Simulation summary

Zn8S4Te3Se (P3m1) by PET-OMat-S (machine-learned potential) -> formation energy per atom -0.61 eV per atom